crystal	symmetry	system	functional	remark	result
otherwise H-covered Si(110)	-	band of the bend of SiH bonded to three Si (4 modes per cell) at the reacting site before the step GeH3* → GeH* + H2(g) (at two bonded surface atoms (Si-GeH3 and Si-H)), 1.3 nm² cell	rev-vdW-DF2	-	harmonic wavenumber (intensity-weighted mean) 611 cm-1
hydroxylated α-cristobalite SiO2(101) (single silanols, 4.9 OH/nm²)	-	band of the Si-O stretch of OH bonded to Si (mixed with the bend of OH bonded to Si; motion of the slab's own bonds; the lower in wavenumber of 2 such; one mode per cell) at the reacting site after the step O-H* + MoOCl4 → O-MoOCl3* + HCl, 1.6 nm² cell	PBEsol	such values missed their lab check in r2SCAN+rVV10; the product may have lower forms; less sure, as it couples to atoms that were held	harmonic wavenumber 843 cm-1
monoclinic HfO2	-	complex of N in an interstitial position and a substitutional Nb impurity at the Hf site, charge +4, C1 symmetry, local vibrational mode: the 2nd highest of 2	RPBE at r²SCAN's lattice	its lab check passed, but had no case like this; may lie within the host's longitudinal optical band	harmonic wavenumber 838 cm-1
NH2/NH-terminated β-Si3N4(10-10) (4.5 NH2 nm⁻², 4.5 NH nm⁻²)	-	band of the Si-N stretch of NH2 bonded to Si (mixed with the motion of the slab's own bonds; 3 modes per cell), 1.3 nm² cell	rev-vdW-DF2	such values missed their lab check in r2SCAN+rVV10	harmonic wavenumber (intensity-weighted mean) 841 cm-1
alpha-Al2O3	R-3c	C on Al's site next to a vacancy of O, charge +3, C1 symmetry, local vibrational mode: the 2nd highest of 3	RPBE at r²SCAN's lattice	its lab check passed, but had no case like this	harmonic wavenumber 1427 cm-1